First-principles data

1. Q³ α-cristobalite SiO2(101) surface (4.9 SiOH nm⁻²), band of the Zn-O stretch of O bonded to Hf and Zn (the higher in wavenumber of 2 such; one mode per cell) at the reacting site after the step Hf-O-H* + ZnEt2 → Hf-O-ZnEt* + C2H6 (earlier: HfCl4 binds at O-H and loses Cl as HCl, then H2O replaces the grafted group's Cl with OH, releasing HCl (three times)), 1.6 nm² supercell: r2SCAN+rVV10 (remark: the product may have lower forms) average length of the stretching bonds 1.862 angstrom, bond-parallel Cartesian force constant k∥ between the two bonded atoms 12.4 eV/Å²